crystal & symmetry & functional & B_0 [GPa] \\
\hline
PdAg7 & #225 & MACE-MPA-0 (machine-learned potential) & 92 \\
CaScSb & #139 & r2SCAN meta-GGA & 52 \\